La3Cu3P4 (C2/m), no spin
functional: r²SCAN
ρ_calc: 5.87 g cm⁻³
atomization energy per atom: 4.82 eV per atom
Fermi-level density of states: 0.075 per eV per atom

NbZr16Hf3Zn19N40 (Cm, monoclinic)
functional: r²SCAN
bulk modulus B: 186 GPa

CoSbO4 (P-421m, tetragonal)
functional: r²SCAN+U
cell volume per atom: 10.8 Å^3/atom

TaHfSc2KN5 (P63/mmc, hexagonal)
functional: r²SCAN+rVV10
total magnetic moment per atom: 0.00 μB/atom

Dy8Si8O27 (P2/m, monoclinic)
functional: r²SCAN
remark: 4f moments left out
total magnetic moment per atom: 0.00 μB/atom

AlRu2As (P21, monoclinic), (100) surface plane
functional: r²SCAN
workfunction: 4.51 eV

Co4NiAgS8 (F-43m, cubic), (100) surface plane
functional: r²SCAN
remark: on the first side of (100), O next to Co, H to S
activation barrier E_a for H2O(ads) dissociation calculated with the r2SCAN functional: 1.17 eV
r2SCAN activation energy for H2O dissociation from the gas phase: 0.43 eV
E_ads(dissociated H2O, adjacent fragments, r2SCAN): 0.34 eV
E_TS for H2O dissociation in r2SCAN: 0.43 eV

RhSc7Bi8Sr16O48 (P-1, triclinic), (11-1) surface plane
functional: r²SCAN
remark: may be polar
surface energy: 1.25 J/m2

Mn7Ag8PoF48 (P1, triclinic)
functional: r²SCAN+U
E_f: -2.06 eV per atom

Ta6Hf2YN10 (Pm, monoclinic)
functional: the learned potential PET-MAD (at PBEsol's structures)
energy of formation ΔE_f from a machine-learned interatomic potential: -1.453 eV per atom
energy above the convex hull of other compositions from a machine-learning potential: 73 meV/atom
ML-potential pressure P at the DFT lattice parameters: 4.4 GPa

MgHfO3 (R-3)
functional: r²SCAN
G: 82 GPa
E-modulus: 211 GPa

Ir5Cs2O10 (P21/m, monoclinic)
functional: r²SCAN
remark: the magnetic order is undecided
total magnetic moment per atom: 0.02 μB/atom